{"formula": "bare GaN(10-10)", "case": "reaction H2O(g) → OH* + H* (dissociative adsorption; OH goes to the Ga atom and H to the N atom) at two top atoms that surface each other across a trough (bare Ga and bare N), 1.32 nm² cell", "xc": "r²SCAN+rVV10", "O-Ga bond length of the newly formed bond in the product [Å]": 1.83, "H-N bond length of the newly formed bond in the product [Å]": 1.03}